Computed values

- zircon-type LuVO4 (space group I41/amd), Al substituting for V, 1 in 6: r2SCAN+rVV10 net μ$_{spin}$ per cell 2 μB, largest local magnetic moment (spin contribution) 0.359 μB
- Ti4Ru2NiPtBi4 (space group I-4): LDA harmonic average of the effective mass of holes over crystal directions 0.655 m0
- SrAgBi (space group F-43m, #216): PBEsol bulk elastic modulus 45 GPa
- Ni$_2$AgIn$_2$(11-20) surface (space group P-3m1, #164), t$_{film}$ = 8.6 Å: r²SCAN (remark: doubtful) DOS within ~0.2 eV of E$_F$ 0.590 states/eV per atom
- Mg$_2$La$_3$Au$_3$Sn (space group Amm2, #38): HSE06 calculated band gap E$_g$ 0.00 eV
- Cu2O (space group Pn-3m), Sb substituting for Cu, 1 in 16: PBEsol (remark: doubtful) net μ$_{spin}$ per cell 0.284 μB, largest local magnetic moment (spin contribution) 0.030 μB
- In$_2$GaAlAs$_4$ (space group P3m1, #156): r²SCAN lattice parameter along the a axis 4.152 Å, length of lattice vector c 13.72 Å
- Cd$_8$S$_3$Se$_5$ (space group P3m1, #156), Sb$_\text{Se}$ center (site 2 of 5), 1 in every 15 substituted: r²SCAN lattice parameter along the a axis 4.272 Å, length of lattice vector c 28.10 Å, mean dopant-site bond length (CN = 4) 2.758 Å, per-atom volume change ΔV/V$_0$ 0.851 %
- Sr$_2$Au$_3$Ga$_4$Sb (space group C222, #21), In$_\text{Ga}$ center (site 1 of 3), 1 in every 12 substituted: MS-PBEl (remark: doubtful: it includes the strain energy of another functional's geometry) substitution energy 0.18 eV
- SrPd2GaSi (space group P4/nmm), Sb substituting for Si, 1 in 8: optB88-vdW (remark: doubtful: it includes the strain energy of another functional's geometry) substitution energy -0.08 eV
- RuCoAl2 (space group Pmm2), neutral Ru-on-Co antisite (next to 8 Al, 4 Co and 2 Ru), 24-atom cell, from the pure elements: HSE06 (remark: doubtful: it includes the strain energy of another functional's geometry) ΔE$_f$ -0.78 eV
- Nb4CrN5 (space group I4/m), (001) surface, 8.6 Å film: PBEsol+DMFT largest screened d-shell local moment in the paramagnetic phase 3.779 μB, highest instantaneous on-site magnetic moment of the d electrons 3.907 μB
- Zr6CoSe2 (space group P31m), neutral H interstitial, 27-atom cell: PBEsol DOS within ~0.4 eV of E$_F$ 0.706 states/eV per atom
- ZrNbFe$_2$P$_2$ (space group Pmn2$_1$, #31): SCAN calculated band gap E$_g$ 0.00 eV
- Ni2Cu13 (space group P-1), (100) surface, 8.1 Å film: HISS work function φ 4.45 eV
- Ca$_2$YAg (space group P4mm, #99), neutral V$_\text{Y}$ center, calculated in a cell of 32 atoms: PBEsol DOS within ~0.4 eV of E$_F$ 1.118 states/eV per atom
- Cd$_2$HgO$_3$(010) surface (space group Imm2, #44), t$_{film}$ = 10.8 Å: LDA (remark: doubtful: it includes the strain energy of another functional's geometry) surface formation energy 0.88 J m⁻²
- Hf2Cu2Ga (space group P4/mbm): vdW-DF2 DOS within ~0.4 eV of E$_F$ 0.667 states/eV per atom
- FeGa$_3$ (space group P4$_2$/mnm, #136): mBEEF calculated largest eigenvalue gap in the neighborhood of the Fermi level 0.570 eV, calculated occupied-unoccupied gap 0.570 eV
- ZnSbTe$_2$Cl (space group C2/m, #12): PBEsol cell volume per atom 27.5 Å³ per atom
- AuAg$_2$SiSe$_4$ (space group I-42m, #121), Sb$_\text{Si}$ center, 1 in every 4 substituted: SG4 DOS within ~0.4 eV of E$_F$ 0.457 states/eV per atom
- CsSiTe$_3$ (space group Cc, #9), neutral V$_\text{Cs}$ center (17-fold site), calculated in a cell of 40 atoms: r²SCAN average outward displacement of the defect's nearest neighbors -0.032 Å, maximum change in position of a host atom 0.673 Å
- TaNbCo$_2$(010) surface (space group P2$_1$/m, #11), t$_{film}$ = 5.9 Å: r²SCAN work function φ 4.42 eV
- Y4RhNi3 (space group Pmm2), Fe substituting for Ni (site 1 of 3), 1 in 12: PET-OMat-S (machine-learned potential) substitution energy 1.15 eV